crystal & symmetry & functional & computed minimum direct band gap [eV] \\
\hline
brucite MgH2O2 & P-3m1 & HSE06@PBE & 6.265 \\